When VMoN2 (space group Imm2) is calculated with PET-OMat-S (machine-learned potential), the incompressibility is 357 GPa. We ran PET-OMAD-S (machine-learned potential) on SnN3 (space group R-3m) and found that its wavenumber of the lowest-lying optical phonon at the Brillouin zone centre (negative if imaginary) is 102.0 cm⁻¹. We ran r²SCAN on Al2PAs (space group P3m1) (+2.4% biaxial strain in the (11-20) plane) and found that its calculated E_g (direct) is 2.282 eV. We ran r²SCAN on KTaO3 (space group Pm-3m) (+1% biaxial strain in the (001) plane) and found that its total energy per atom referenced to zero strain is 3.684 meV/atom and its average in-plane stress (σ_xx + σ_yy)/2 (tensile > 0) is 4.871 GPa.